the reaction Ir(MeCp)(chd)* → Ir(MeCp)* + chd* on Ir(211) precovered with 7.7 O per nm², 1.82 nm² cell, chd: 1,3-cyclohexadiene
functional: rev-vdW-DF2
remark: this method missed its lab check on clean surfaces' barriers; an adsorbate's ring lies on the surface, and has nearly left its metal; an adsorbed state may be short-lived; the barrier may be far too high, as the path may not begin at the reactant's lowest pose; DFT didn't follow the whole path
intrinsic activation energy of the surface step, from the adsorbed reactant: 0.97 eV

the reaction CH3OH* → CH3O* + H* on Ru(0001) precovered with 1.9 chd per nm², 1.59 nm² cell, chd: 1,3-cyclohexadiene
functional: RPBE//rev-vdW-DF2
remark: the reactant is unbound in this method, so this means little
intrinsic activation energy of the surface step, from the adsorbed reactant: 0.69 eV

PF3(ads) → PF2(ads) + F(ads) on the Rh(100) surface
functional: r2SCAN+rVV10//rev-vdW-DF2
remark: the same calculation in rev-vdW-DF2 missed its lab check
intrinsic activation energy of the surface step, from the adsorbed reactant: 0.97 eV
transition-state energy referenced to the vapour-phase reactant: -1.34 eV

the reaction Si2H6* → 2 SiH3* on Si-terminated CoSi2(111) precovered with 3.4 (EtCp) per nm², 1.49 nm² cell
functional: r2SCAN+rVV10//rev-vdW-DF2
remark: the same calculation in rev-vdW-DF2 missed its lab check on clean surfaces' barriers; the layer has a lower arrangement that the search missed; DFT didn't follow the whole path
intrinsic activation energy of the surface step, from the adsorbed reactant: 2.12 eV
transition-state energy referenced to the vapour-phase reactant: 1.76 eV